Crystal; Case; Method; Shortest Zr(adsorbate)-S(surface) bond length [angstrom]; Largest adsorption-induced change in Zr-Cl bond length [angstrom]
ZrCl4 adsorbed on Ge(100)-(2×1), with one SH and one H on each dimer, and every SH on the same side of the row; coverage 0.78 per nm², intact; r2SCAN+rVV10; 2.86; 0.099